DFT results

With TASK, we obtain for an O vacancy with added N near the interface of Al2SiO5 on GaN(0001) (0.8 Å into the amorphous Al2SiO5 from interface 1, the Ga face, (0001), of GaN against Al2SiO5) (remark: one site in one model; one charge is only metastable; the glass itself may hold the carrier; the same calculation in HSE06 missed its lab check) a trap energy E_T − E_V for the +3/+2 transition, with respect to the GaN valence band of -0.69 eV.

With DFT-r2SCAN, we obtain for N substituting for O near the SiO₂/GaN interfaces on both polar faces (6.0 Å into the amorphous SiO2 from interface 2, the N face, (000-1), of GaN against SiO2, at a site bonded to 2 Si) (remark: one site in one model; one charge is only metastable; the same calculation in HSE06 missed its lab check) a trap energy E_T − E_V for the +1/0 transition, with respect to the GaN valence band of -0.10 eV.

With DFT-HSE06, we obtain for an N vacancy plus H close to the interface between Si₃N₄ and a polar face of GaN (1.2 Å into the amorphous Si3N4 from interface 1, the Ga face, (0001), of GaN against Si3N4) (remark: one site in one model; a metastable level; the passivant doesn't stay bonded at the defect; this method missed its lab check) a trap energy E_T − E_V for the +2/+1 transition, with respect to the GaN valence band of 2.35 eV.

Calculations on a Ga dangling bond (backed by three N) with Ge in place of the Ga near the interface of HfO2 on GaN(0001) (0.7 Å into the GaN from interface 1, the Ga face, (0001), of GaN against HfO2) with HISS (remark: one site in one model; the same calculation in HSE06 missed its lab check) yield a trap energy E_T − E_V for the +2/+1 transition, with respect to the GaN valence band of 1.67 eV and a trap energy E_T − E_V for the +1/0 transition, with respect to the GaN valence band of 2.15 eV.

Calculations on V_N + H near the Al₂O₃/GaN(0001) interface (4.1 Å into the GaN from interface 1, the Ga face, (0001), of GaN against Al2O3) with HISS (remark: one site in one model; one charge is only metastable; the passivant doesn't stay bonded at the defect; its depth differs with its charge; the same calculation in HSE06 missed its lab check) yield a trap energy E_T − E_V for the +3/+2 transition, with respect to the GaN valence band of -0.65 eV.